Computed values

With r2SCAN+U, we obtain for Mo2Lu2O7 [I4_1/a, No. 88] a density ρ of 8.18 g/cm3 and an E_compound − E_competing phases of 5 meV per atom.
Calculations on PtP2S6 [C2, No. 5] with HSE06 yield a calculated E_gap of 1.91 eV.
Calculations on TmOCl [R-3m, No. 166] (temperature: 300) with r2SCAN+D4 yield an isotopically pure average lattice thermal conductivity at 300 K (r2SCAN, BTE) of 13.21 W/mK, a 4ph scattering rate Γ_4ph normalised by the total rate for heat-carrying modes at 300 K (BTE with r2SCAN force constants) of 4.0 % and a cutoff MFP giving half of the total lattice thermal conductivity at 300 K by the BTE with the r2SCAN meta-GGA of 43.4 nm.
With r2SCAN with independent particles and HSE06's gap, at long wavelengths, we obtain for Ba3Lu4O9 [R32] a zero-frequency birefringence at the independent-particle level of 0.036 and a static refractive index in the independent-particle approximation of 1.96.